Crystal	Symmetry	System	Functional	Remark	Result
Cl(ads) on HfSi(210) (Si termination, cell axes b < c < a)	-	-	optB88-vdW//rev-vdW-DF2	the same calculation in rev-vdW-DF2 missed its lab check	energy of adsorption (negative = exothermic) -4.06 eV; ΔE$_f$ [HCl(g)/H$_2$(g) reference] -1.86 eV
gaseous MgCl(OSiMe3)	-	name: chloro(trimethylsiloxo)magnesium	ωB97M-V//ωB97X-D3(BJ)	-	energy of the relaxed cation relative to the cation at the neutral geometry -0.78 eV; E(anion//anion) − E(anion//neutral) -0.47 eV
gas-phase reaction CH3C(CH3)NCCH → CH3C(CH2)NCCH + H	-	-	a collision-limit estimate on r²SCAN-D4//PBE0-D3(BJ) with Lindemann falloff	not checked against measurements	log₁₀ k$_{ub}$ (s⁻¹), upper bound at T = 300 °C and p(N$_2$) = 100 Pa -13.8
H_i in amorphous InGaZnO$_4$ generated with a cooling rate of 270 K/ps	-	168-atom sample no. 2	DFT (r2SCAN)	a learned potential made the glass; not checked against measurements; the RPA puts such levels lower in energy; the trap may ionise in a larger cell	(+1/-1) charge transition level below the conduction band minimum, between the most stable site of each charge state -0.71 eV
gas-phase reaction [Ga(OiPr)]2 → 2 Ga(OiPr)	-	-	a collision-limit estimate on ωB97M-V//PBE0-D3(BJ)	not checked against measurements	log10 of an upper bound on the high-pressure rate constant in s⁻¹ at 200 °C 6.5; log10 of an upper bound on the high-pressure rate constant in s⁻¹ at 300 °C 8.8; log10 of an upper bound on the high-pressure rate constant in s⁻¹ at 400 °C 10.4
substitutional O on one Al site 1.1 Å below the Al-terminated Al$_3$Ti(110) surface	-	O relaxes off the site	BEEF-vdW on rescaled rev-vdW-DF2 geometries	the same calculation in rev-vdW-DF2 missed its lab check on pure metals; metastable, as a structure with a displaced host atom lies lower	O_Al defect formation energy with chemical potentials from gas-phase H$_2$O minus H$_2$ for O and the elemental solid for Al 0.39 eV; segregation energy E$_{seg}$ with respect to the same type of site at a depth of 4.0 Å (negative if this site is favoured) -0.65 eV
pseudomorphic Mo on a WSe$_2$ monolayer	-	3 monolayers	r²SCAN+rVV10	-	work function 3.90 eV; shortest bond from the contact layer to a substrate Se atom 2.60 angstrom; net atomic charge from Bader analysis, per first-layer atom 0.17 e; abs(μ$_{spin}$) per atom (Hirshfeld, top layer) 0.00 μB; top-layer d-band center, ε$_d$ − E$_F$ 0.15 eV
solid Ga2(C7H17N2)2H4 (C7H17N2 has SMILES CN(C)CC(C)(C)C[NH-])	-	molecular crystal, space group P21/c, 2 formula units per primitive cell	rev-vdW-DF2	-	calculated density 1.358 g/cm3; length of the unique-axis lattice vector 6.177 angstrom
cubic Rh	Fm$\bar{3}$m	W diffusion by exchange with a vacancy, on Rh's site, paired with a vacancy of Rh	DFT (r2SCAN)	this method missed its lab check on differences between solutes	Q with thermal equilibrium vacancies 4.18 eV; activation energy for diffusion with a frozen-in vacancy concentration 2.34 eV
monoclinic (P21/c) Hf0.5Zr0.5O2 with Al on 12.5% of the cation sites, Ti on 6.25% of the cation sites and compensating vacancies on 3.12% of the O sites	-	stress-free, one quasi-random Hf13Zr13Al4Ti2O62 cell	hybrid DFT (HSE06)	-	orientationally averaged static dielectric constant, clamped cell 18.4; ε$_{min}$^S (static, smallest principal value) 16.0; intermediate principal static dielectric constant (strain-clamped) 18.9; largest principal static ε$_r$ at constant strain 20.5
HfH$_3$ + Cl⁺ + 2e⁻ channel in the electron ionization of gas-phase HfH$_3$Cl	-	-	PBE0-D3(BJ)//ωB97X-D3(BJ)	not checked against measurements	thermochemical reaction threshold ΔE(0 K) 18.51 eV
orthorhombic ZrPdSi	Pnma	r2SCAN structure, axes b < a < c	DFT-PBEsol	-	Fermi velocity averaged over the Fermi surface 3.26 ×10⁵ m/s
amorphous oxide of In and Ga in the atomic ratio 2:1	-	Ga atom (bonded to 4 O; 2.44 Å from the defect) at interstitial H (charge -1; as a hydroxyl; nearest metals Ga at 2.4 Å, In at 2.4 Å, Ga at 2.4 Å, In at 2.7 Å and Ga at 2.7 Å)	HSE06 on r²SCAN geometries	such values missed their lab check; a learned potential made the glass; the structure isn't a minimum in HSE06; metals trap two of the electrons, and in HSE06 such forms are almost never as stable as charge +1	⁷¹Ga QCC (C_Q) 30.4 MHz
alpha-quartz SiO$_2$	-	Au in an interstitial position, charge +2, spin 1/2, about C2 symmetry, nucleus: O with 2 Si at 1.64 to 1.66 Å, 2.47 Å from the atom with the most spin, mean of 2 alike	DD-PBE0 on HSE06 geometries	-	¹⁷O isotropic hyperfine coupling constant -32.0 MHz; ¹⁷O dipolar hyperfine coupling T (A∥ = a$_{iso}$ + 2T) -11.7 MHz; net unpaired spin inside the atomic Voronoi polyhedron 0.063 electrons
reaction Co(EtCp)2* + O* → Co(cyclo[C(CHCH3)CHCHCHCH])(EtCp)* + OH* on Co(0001)	-	-	harmonic transition-state theory on r²SCAN+rVV10//rev-vdW-DF2	the same calculation in rev-vdW-DF2 missed its lab check on barriers; no saddle, and the path may rise further	200 °C forward rate constant per site at unit coverages, log10(k/s⁻¹) 5.6; 300 °C forward rate constant per site at unit coverages, log10(k/s⁻¹) 6.8; 400 °C forward rate constant per site at unit coverages, log10(k/s⁻¹) 7.7
bulk In$_2$O$_3$ crystal	Ia-3	etch reaction 1/2 In2O3(s) + 3 HCl(g) + 2 NMe3(g) → InCl3(NMe3)2(g) + 1.5 H2O(g)	r²SCAN+rVV10	-	net reaction energy per atom removed -2.82 eV
Pca2₁ Hf$_{0.5}$Zr$_{0.5}$O$_2$ with 6.25% Sc on cation sites, compensated by vacancies on 1.56% of O sites	-	(001) film at -1% biaxial strain, one quasi-random Hf15Zr15Sc2O63 cell, uniform polarization reversal with oxygen crossing the cation planes, through Pbcm	r²SCAN+rVV10	this method missed its lab check; real films switch at far lower fields	intrinsic coercive field from the maximum slope of the switching path, forward 17.7 MV/cm; intrinsic E$_c$ from the steepest slope of the path (backward) 17.5 MV/cm
Pca2₁ HfO$_2$ with 6.25% Al on cation sites, compensated by vacancies on 1.56% of O sites	-	(111) film at +1% biaxial strain, one quasi-random Hf30Al2O63 cell, single domain, axis 1 the long one and 3 along the polarization as counted from fluorite	r²SCAN+rVV10	not checked against measurements	stiffness tensor element c$_{11}$ 314 GPa; stiffness tensor element c$_{22}$ 386 GPa; stiffness tensor element c$_{33}$ 402 GPa; stiffness tensor element c$_{23}$ 128 GPa; stiffness tensor element c$_{13}$ 90 GPa; stiffness tensor element c$_{12}$ 115 GPa
an isolated pair of neutral In and La atoms	-	lowest electronic state found	scalar-relativistic r²SCAN	-	HOMO level at 2.4 Å separation -3.36 eV; HOMO level at 2.6 Å separation -3.25 eV; HOMO level at 2.8 Å separation -3.20 eV
hydroxylated wurtzite ZnO(0001) (5.6 bridging OH/nm²)	-	surface O atom (bonded to H and 2 Zn; accepting an H bond from O; 0.2 Å above the adsorbate-free surface's top heavy atom) beside reacted H2S (split into SH (on Zn) and H (on O)), coverage 0.92 per nm²	HSE06 ΔSCF on r²SCAN+rVV10 geometries	its lab check passed, but had no case like this; the slab has an unscreened polarization field; the slab's own field lowers the top's lines by roughly 0.2 eV against the substrate's; other products may be lower	O 1s XPS binding energy referred to the vacuum level of the surface before adsorption and calibrated to a single measured peak 534.71 eV; O 1s core-level shift with respect to the substrate line 1.60 eV
pristine m-HfO$_2$($\bar{1}$11) surface	-	band of the C-H stretch of CH3 bonded to N (the 3rd highest in wavenumber of 3 such; one mode per cell) at the reacting site after the step SiMe3(NMe2) → SiMe3* + NMe2*, 1.3 nm² cell	DFT-PBEsol	not checked against measurements; the product may have lower forms; rough, from few k-points	total in-plane IR intensity per cell (both components added) 32 km/mol
t-phase Hf$_{0.5}$Zr$_{0.5}$O$_2$ (space group P42/nmc) with 3.12 cation% Ge	-	stress-free, one quasi-random Zr16Hf15GeO64 cell	DFT-PBEsol	not checked against measurements	direction-averaged optical permittivity 5.37
amorphous oxide of Ga and Zn in the atomic ratio 2:1	-	hydroxyl's O at interstitial H (charge +1)	LAK on r²SCAN geometries	such values missed their lab check; a learned potential made the glass; some sites include a lasting rearrangement of the glass	mean abs(C_Q) of ¹⁷O over 6 sites 5.20 MHz; min abs(C_Q) of ¹⁷O over 6 sites 3.66 MHz; ¹⁷O NMR quadrupolar coupling magnitude abs(C_Q), highest of 6 sites 6.13 MHz; spread (1 s.d.) in the absolute value of the nuclear quadrupole coupling constant C_Q of ¹⁷O among 6 sites 0.94 MHz
a free-standing (110) film of 4 cation layers cut from rutile (P42/mnm) TiO2	-	2×1 cell, with 1 NH3 taken up on each face per 38 Å² cell	LDA on r²SCAN+rVV10 geometries	not checked against measurements; these methods wrongly put other TiO2 phases below rutile	E$_{rel}$ (refs. bulk P42/mnm rutile and free NH$_3$, 0 K) 59.1 meV per cation